Simulation summary

| formula | system | theory | remark | O–C bond length [Å] | height h above the top non-H atom of the adsorbate-free slab [Å] |
|---|---|---|---|---|---|
| bare Rh(111) | O atom (in CO; bonded to C) of the adsorbed product of the step Ni(CO)4 → Ni(CO)3* + CO*, coverage 1.01 per nm² | r2SCAN+rVV10 | the product may have lower forms | 1.18 | 2.6 |